First-principles data

Q: What does HSE06 defect energies in mass action give for 4H-SiC:Al ([Al] = 10^17 cm⁻³, growth temperature 1500 °C, anion share 1)?
A: The decimal logarithm of the hole number density per cubic centimetre is 16.39 and the supersaturation in energy terms is -1.46 eV.